DFT results

Hf3MoC4 (R-3m, #166) / DFT (r2SCAN) / density 11.88 g cm⁻³ / ΔE vs. competing phases 64 meV/atom / cohesion energy 7.70 eV per atom / DOS at the Fermi level 0.21 per eV per atom
L21 ScNi2Ga / DFT (r2SCAN) / density 7.19 g cm⁻³ / ΔE vs. competing phases 28 meV/atom / cohesion energy 4.59 eV per atom / DOS at the Fermi level 0.58 per eV per atom
Cs2Ge2S5 (C2/c, #15) / r²SCAN+rVV10 / density 3.39 g cm⁻³ / ΔE vs. competing phases -43 meV/atom / cohesion energy 3.74 eV per atom
lanthanum zirconate pyrochlore / DFT (r2SCAN) / density 6.01 g cm⁻³ / ΔE vs. competing phases -56 meV/atom / cohesion energy 7.35 eV per atom [expt.: density = 6.07 g/cm³ (pyrochlore, single crystal, X-ray density, X-ray diffraction)]